Simulation summary

When a neutral $\mathrm{Se_{S}}$ center in MoSSe in P-6m2, No. 187 (24-atom cell, from the pure elements) is calculated with vdW-DF-cx (remark: doubtful: it includes the strain energy of another functional's geometry), the formation energy is 0.51 eV.